Formula, Space group, Case, Theory, Remark, Relative total energy (P21 phase taken as zero) [meV/atom]
AsOF, P21, starting from the P1 structure, LDA, doubtful: it includes the strain energy of another functional's geometry, 0.13